Stillinger-Weber (force field) gives Cd6HgSe7 (space group R3m, no. 160) a lowest ω_opt(Γ) (< 0 if imaginary) of 27.10 cm-1.
PBEsol gives NiMgAs (space group F-43m, no. 216) a lowest ω_opt(Γ) (< 0 if imaginary) of 174.4 cm-1.